First-principles data

| Crystal | Space group | Functional | Remark | Highest zone-center phonon frequency [cm-1] |
|---|---|---|---|---|
| Ca3MnN3 | P63/m | r2SCAN+U | without LO-TO splitting | 716 |